crystal, symmetry, system, functional, density of states within about 0.2 eV of the Fermi level [states/eV per atom]
HfTi2Si2, "P4/mbm, no. 127", "(100)-oriented surface, 3.4-Å-thick slab", HSE06, 0.899